Calculated properties

Task: estimate the LDA on r²SCAN+rVV10 geometries result for an orthorhombic (Pca2_1) Hf₀.₅Zr₀.₅O₂(001) ferroelectric capacitor with B-terminated TiB₂(0001) electrodes at zero bias (8-cation-plane slab with ordered cations, TiB₂ in the AlB₂ structure epitaxially strained to the slab, atomically abrupt contacts, no domain walls, zero of polarization at cubic fluorite) (remark: not checked against measurements).
Answer: out-of-plane electric field in the film (negative when opposite to the polarization) 3.2 MV/cm

Q: What does r²SCAN+rVV10 give for a shorted capacitor of wurtzite AlN (0001) between Cu(110) electrodes (8 cation planes thick, fcc Cu strained to fit the film, abrupt single-domain model) (remark: not checked against measurements)?
A: The out-of-plane electric field in the film (negative when opposite to the polarization) is -6.9 MV/cm.

Q: What does r²SCAN+rVV10 give for a shorted capacitor of tetragonal (P4mm) BaTiO3 (001) between RuO2-ended SrRuO3(001) electrodes (17 cation planes thick, ending in BaO, cubic perovskite SrRuO3 strained to fit the film, abrupt single-domain model, with La in place of all the outermost cations at its top interface, polarized away from the top interface, reached by spontaneous reversal from the opposite polarity) (remark: not checked against measurements; sensitive to spin; a band edge is near the Fermi level in r2SCAN+rVV10, so carriers may spill into the film)?
A: The out-of-plane electric field in the film (negative when opposite to the polarization) is -0.7 MV/cm.

Q: What does TASK on r²SCAN+rVV10 geometries give for a shorted capacitor of wurtzite Al0.67Sc0.33N (0001) between Pt(111) electrodes (8 cation planes thick, ordered alloy with zigzag chains of the rarer cation, at -1% biaxial strain, fcc Pt strained to fit the film, abrupt single-domain model) (remark: not checked against measurements)?
A: The out-of-plane electric field in the film (negative when opposite to the polarization) is 2.1 MV/cm.

Q: What does LDA on r²SCAN+rVV10 geometries give for an MFM capacitor at 0 V (ferroelectric: tetragonal P4mm PbTiO₃ (001), both electrodes: Pt (001)) (9 cation planes thick, ending in PbO, fcc Pt strained to fit the film, abrupt single-domain model) (remark: not checked against measurements; the film is so thin that its interfaces distort its middle)?
A: The out-of-plane electric field in the film (negative when opposite to the polarization) is -1.6 MV/cm.

Q: What does LDA on r²SCAN+rVV10 geometries give for a LaNiO₃/t-KNbO₃ (P4mm)/LaNiO₃ (001) junction with LaO-terminated electrodes at zero bias (short circuit) (17 cation layers, NbO₂-terminated, cubic perovskite LaNiO₃ strained to match the film, abrupt interfaces, single domain) (remark: not checked against measurements; sensitive to the k-mesh; carriers spilled into the film in r2SCAN+rVV10, so barriers and fields reflect a pinned band edge, not the interface; rough, as the potential in the film isn't linear)?
A: The out-of-plane electric field in the film (negative when opposite to the polarization) is -0.1 MV/cm.

Task: estimate the RPBE on r²SCAN+rVV10 geometries result for a shorted capacitor of wurtzite AlN (0001) between B-ended ZrB2(0001) electrodes (8 cation planes thick, AlB2-type ZrB2 strained to fit the film, abrupt single-domain model) (remark: not checked against measurements).
Answer: out-of-plane electric field in the film (negative when opposite to the polarization) 7.7 MV/cm

Q: What does LDA on r²SCAN+rVV10 geometries give for a shorted MIM structure with VN(001) plates and a (001)-oriented P4mm KNbO₃ insulator (17 cation planes thick, ending in NbO2, rock-salt VN strained to fit the film, abrupt single-domain model) (remark: not checked against measurements; sensitive to the k-mesh; carriers spilled into the film in r2SCAN+rVV10, so barriers and fields reflect a pinned band edge, not the interface)?
A: The out-of-plane electric field in the film (negative when opposite to the polarization) is -0.1 MV/cm.

Task: estimate the r²SCAN+rVV10 result for a SrMoO₃/t-KNbO₃ (P4mm)/SrMoO₃ (001) junction with MoO₂-terminated electrodes at zero bias (short circuit) (17 cation layers, KO-terminated, cubic perovskite SrMoO₃ strained to match the film, abrupt interfaces, single domain) (remark: not checked against measurements; sensitive to the k-mesh; carriers spilled into the film in r2SCAN+rVV10, so barriers and fields reflect a pinned band edge, not the interface).
Answer: out-of-plane electric field in the film (negative when opposite to the polarization) -1.5 MV/cm

Q: What does PBEsol on r²SCAN+rVV10 geometries give for a shorted capacitor of polar (Pca21) ZrO2 (001) between W-ended WN(0001) electrodes (8 cation planes thick, NiAs-type WN strained to fit the film, abrupt single-domain model, polarization counted from cubic fluorite) (remark: not checked against measurements; the electrode is strained by up to 6.8%)?
A: The out-of-plane electric field in the film (negative when opposite to the polarization) is -0.2 MV/cm.

Task: estimate the r²SCAN+rVV10 result for a wurtzite-phase AlN(0001) layer between two tungsten (110) contacts held at the same potential (single-domain film of 8 cation layers, sharp interfaces, bcc W electrodes strained to the film lattice) (remark: not checked against measurements).
Answer: out-of-plane electric field in the film (negative when opposite to the polarization) 4.9 MV/cm

Task: estimate the LDA on r²SCAN+rVV10 geometries result for a shorted capacitor of tetragonal (P4mm) KNbO3 (001) between Pd(001) electrodes (17 cation planes thick, ending in KO, fcc Pd strained to fit the film, abrupt single-domain model) (remark: not checked against measurements; a band edge may be pinned at the Fermi level).
Answer: out-of-plane electric field in the film (negative when opposite to the polarization) -2.1 MV/cm

Q: What does LDA on r²SCAN+rVV10 geometries give for ferroelectric orthorhombic (Pca2_1) Hf₀.₅Zr₀.₅O₂(111) sandwiched between short-circuited Cr(111) electrodes (6 cation layers, ordered cation arrangement, mismatch taken up by straining the bcc Cr, abrupt interfaces, no domain walls, P = 0 taken at cubic fluorite) (remark: not checked against measurements; the electrode is strained by up to 6.0%; sensitive to spin)?
A: The out-of-plane electric field in the film (negative when opposite to the polarization) is 2.4 MV/cm.

Task: estimate the PBEsol on r²SCAN+rVV10 geometries result for a SrNbO₃/t-PbZr₀.₅Ti₀.₅O₃ (P4mm)/SrNbO₃ (001) junction with NbO₂-terminated electrodes at zero bias (short circuit) (17 cation planes thick, ending in PbO, ordered alloy, cubic perovskite SrNbO3 strained to fit the film, abrupt single-domain model) (remark: not checked against measurements; sensitive to spin; carriers spilled into the film in r2SCAN+rVV10, so barriers and fields reflect a pinned band edge, not the interface).
Answer: out-of-plane electric field in the film (negative when opposite to the polarization) -1.3 MV/cm

Q: What does PBEsol on r²SCAN+rVV10 geometries give for a short-circuited Co(0001)/wurtzite Al₀.₇₅Sc₀.₂₅N(0001)/Co(0001) capacitor (single-domain film 8 cation planes thick, atomically sharp interfaces, less abundant cation ordered in zigzag chains, hexagonal close-packed cobalt strained to match the film) (remark: not checked against measurements; an electrode reconstructed)?
A: The out-of-plane electric field in the film (negative when opposite to the polarization) is 1.5 MV/cm.

Task: estimate the PBEsol on r²SCAN+rVV10 geometries result for a shorted capacitor of polar (Pca21) Hf0.5Zr0.5O2 (001) between Nb(110) electrodes (8 cation planes thick, ordered alloy, bcc Nb strained to fit the film, abrupt single-domain model, polarization counted from cubic fluorite) (remark: not checked against measurements).
Answer: out-of-plane electric field in the film (negative when opposite to the polarization) -1.1 MV/cm

Q: What does LDA on r²SCAN+rVV10 geometries give for a shorted capacitor of polar (Pca21) Hf0.5Zr0.5O2 (111) between Rh(111) electrodes (8 cation planes thick, ordered alloy, fcc Rh strained to fit the film, abrupt single-domain model, polarization counted from cubic fluorite) (remark: not checked against measurements)?
A: The out-of-plane electric field in the film (negative when opposite to the polarization) is 0.5 MV/cm.

Q: What does LDA on r²SCAN+rVV10 geometries give for a zero-bias MIM junction of FE Hf₀.₅Zr₀.₅O₂(001) (Pca2_1) with Mo(110) on both sides (8 cation planes thick, ordered alloy, bcc Mo strained to fit the film, abrupt single-domain model, polarization counted from cubic fluorite, with 1/2 O removed for each outermost cation at its top interface, polarized toward the top interface) (remark: not checked against measurements)?
A: The out-of-plane electric field in the film (negative when opposite to the polarization) is -3.1 MV/cm.

Q: What does RPBE on r²SCAN+rVV10 geometries give for a shorted capacitor of tetragonal (P4mm) PbTiO3 (001) between RuO2-ended SrRuO3(001) electrodes (17 cation planes thick, ending in PbO, cubic perovskite SrRuO3 strained to fit the film, abrupt single-domain model, with Sr in place of all the outermost cations at its top interface, polarized away from the top interface) (remark: not checked against measurements; sensitive to spin; a band edge is near the Fermi level in r2SCAN+rVV10, so carriers may spill into the film)?
A: The out-of-plane electric field in the film (negative when opposite to the polarization) is -4.2 MV/cm.

Task: estimate the LDA on r²SCAN+rVV10 geometries result for a shorted capacitor of wurtzite Al0.67Sc0.33N (0001) between Ti-ended TiN(111) electrodes (8 cation planes thick, ordered alloy with zigzag chains of the rarer cation, at +1% biaxial strain, rock-salt TiN strained to fit the film, abrupt single-domain model) (remark: not checked against measurements).
Answer: out-of-plane electric field in the film (negative when opposite to the polarization) 5.2 MV/cm

Task: estimate the TASK on r²SCAN+rVV10 geometries result for a shorted MIM structure with TiC(001) plates and a (001)-oriented P4mm KNbO₃ insulator (16 cation planes thick, ending in NbO2 below and KO above, rock-salt TiC strained to fit the film, abrupt single-domain model, polarized away from the top interface) (remark: not checked against measurements; the electrode is strained by up to 8.1%; sensitive to the k-mesh; carriers spilled into the film in r2SCAN+rVV10, so barriers and fields reflect a pinned band edge, not the interface).
Answer: out-of-plane electric field in the film (negative when opposite to the polarization) -2.9 MV/cm

Task: estimate the LDA on r²SCAN+rVV10 geometries result for a shorted capacitor of polar (Pca21) Hf0.5Zr0.5O2 (001) on Ti-ended TiN(111) and under W(110) (8 cation planes thick, ordered alloy, rock-salt TiN and bcc W strained to fit the film, abrupt single-domain model, polarization counted from cubic fluorite, polarized away from the top interface) (remark: not checked against measurements; the film became distorted at an interface).
Answer: out-of-plane electric field in the film (negative when opposite to the polarization) -3.9 MV/cm

Q: What does RPBE on r²SCAN+rVV10 geometries give for a shorted capacitor of polar (Pca21) Hf0.5Zr0.5O2 (001) between Ta(110) electrodes (8 cation planes thick, ordered alloy, bcc Ta strained to fit the film, abrupt single-domain model, polarization counted from cubic fluorite) (remark: not checked against measurements)?
A: The out-of-plane electric field in the film (negative when opposite to the polarization) is 2.0 MV/cm.

Q: What does LDA on r²SCAN+rVV10 geometries give for a zero-bias MIM junction of FE Hf₀.₅Zr₀.₅O₂(111) (Pca2_1) with Ru(0001) on both sides (6 cation planes thick, ordered alloy, hcp Ru strained to fit the film, abrupt single-domain model, polarization counted from cubic fluorite, with 1/2 O added and 1/2 H added for each outermost cation at its top interface, polarized away from the top interface) (remark: not checked against measurements)?
A: The out-of-plane electric field in the film (negative when opposite to the polarization) is -1.4 MV/cm.

Q: What does LDA on r²SCAN+rVV10 geometries give for a (0001) slab of AlN in the wurtzite structure between the LaO faces of shorted LaNiO₃(001) electrodes (8 cation monolayers, cubic LaNiO₃ perovskite epitaxially strained to the film, atomically sharp interfaces, single domain) (remark: not checked against measurements; an electrode reconstructed; a band edge is near the Fermi level in r2SCAN+rVV10, so carriers may spill into the film)?
A: The out-of-plane electric field in the film (negative when opposite to the polarization) is -23.4 MV/cm.

Q: What does PBEsol on r²SCAN+rVV10 geometries give for a short-circuited TaC(111)/Al₀.₆₇Sc₀.₃₃N(0001)/TaC(111) capacitor with a wurtzite film and Ta-terminated electrodes (film thickness 8 cation planes, less abundant cation ordered in zigzag chains, rock-salt-structured TaC strained in-plane to match the film, atomically sharp interfaces, single-domain state) (remark: not checked against measurements; carriers spilled into the film in r2SCAN+rVV10, so barriers and fields reflect a pinned band edge, not the interface)?
A: The out-of-plane electric field in the film (negative when opposite to the polarization) is -6.5 MV/cm.

Task: estimate the RPBE on r²SCAN+rVV10 geometries result for a short-circuited NbN(111)/ZnO(0001)/NbN(111) capacitor with a wurtzite film and Nb-terminated electrodes (single-domain film of 8 cation layers, rocksalt NbN strained to the film lattice) (remark: not checked against measurements; an interface reacted; carriers spilled into the film in r2SCAN+rVV10, so barriers and fields reflect a pinned band edge, not the interface).
Answer: out-of-plane electric field in the film (negative when opposite to the polarization) 4.6 MV/cm

Q: What does RPBE on r²SCAN+rVV10 geometries give for a short-circuited Zr(0001)/wurtzite GaN(0001)/Zr(0001) capacitor (8 cation planes thick, hcp Zr strained to fit the film, single domain) (remark: not checked against measurements; an electrode reconstructed; an interface reacted)?
A: The out-of-plane electric field in the film (negative when opposite to the polarization) is 6.7 MV/cm.

Q: What does RPBE on r²SCAN+rVV10 geometries give for an MFM capacitor at 0 V (ferroelectric: tetragonal P4mm BaTiO₃ (001), both electrodes: Fe (001)) (17 cation layers, BaO-terminated, bcc Fe strained to match the film, abrupt interfaces, single domain) (remark: not checked against measurements; sensitive to the k-mesh; carriers spilled into the film in r2SCAN+rVV10, so barriers and fields reflect a pinned band edge, not the interface)?
A: The out-of-plane electric field in the film (negative when opposite to the polarization) is -0.1 MV/cm.

Task: estimate the RPBE on r²SCAN+rVV10 geometries result for a zero-bias MIM junction of FE ZrO₂(001) (Pca2_1) with Zr(0001) on both sides (8-cation-layer monodomain film, sharp interfaces, hcp Zr electrodes strained to the film lattice, P referenced to cubic fluorite) (remark: not checked against measurements; the electrode is strained by up to 6.2%; an electrode reconstructed).
Answer: out-of-plane electric field in the film (negative when opposite to the polarization) 1.1 MV/cm

Q: What does LDA on r²SCAN+rVV10 geometries give for ferroelectric orthorhombic (Pca2_1) HfO₂(111) sandwiched between short-circuited Rh(111) electrodes (6 cation monolayers, single-domain state, abrupt contacts to face-centred cubic Rh strained onto the film, P defined relative to centrosymmetric cubic fluorite) (remark: not checked against measurements)?
A: The out-of-plane electric field in the film (negative when opposite to the polarization) is 0.6 MV/cm.

Task: estimate the r²SCAN+rVV10 result for a short-circuited TaN(111)/Al₀.₆₇Sc₀.₃₃N(0001)/TaN(111) capacitor with a wurtzite film and Ta-terminated electrodes (film thickness 8 cation planes, less abundant cation ordered in zigzag chains, rock-salt-structured TaN strained in-plane to match the film, atomically sharp interfaces, single-domain state) (remark: not checked against measurements; the electrode is strained by up to 5.4%; a band edge is near the Fermi level in r2SCAN+rVV10, so carriers may spill into the film).
Answer: out-of-plane electric field in the film (negative when opposite to the polarization) -4.2 MV/cm